First-principles data

Crystal	Space group	Case	Theory	Result
Zr2TaMo3	R-3m	-	r2SCAN	mean Bader charge (Zr) 1.39 e; mean Bader charge (Ta) -0.15 e; mean Bader charge (Mo) -0.87 e
Ni2RuPtAl4	R-3m	99Ru Mössbauer spectrum	r2SCAN	isomer shift against Ru metal (Ru) -0.28 mm/s; quadrupole coupling (Ru) -0.31 mm/s; field gradient Vzz (Ru) -4.06 ×10²¹ V/m²; field gradient's asymmetry (Ru) 0.00
PdVSe5	Cmcm	-	r2SCAN+rVV10	interband ε2 (3 eV) 13; interband ε2 (5 eV) 5.0
Na4Ce3ThS8	R-3m	-	r2SCAN	magnetisation 0.11 T; spin polarisation at Fermi level 78 %